laurionite-type SrHOI, (010) surface plane, film thickness 10.5 Å; PBEsol+D3(BJ); ionization energy: 5.00 eV